With rev-vdW-DF2, we obtain for Co(iPr-dad)2 adsorbed on Co/Si-terminated CoSi(100) precovered with 20.5 Co per nm² (1.56 nm² cell, iPr-dad: 1,4-diisopropyl-1,4-diazabutadiene) a nearest-neighbor distance from adsorbate Co to surface Co of 2.34 angstrom, a shortest N-Co distance (adsorbate N, surface Co) of 1.93 angstrom, a shortest C-Co distance (adsorbate C, surface Co) of 1.97 angstrom, a shortest H-Co distance (adsorbate H, surface Co) of 1.74 angstrom, a longest intra-adsorbate C-C bond length of 1.54 angstrom and a maximum C-N bond length within the adsorbate of 1.50 angstrom.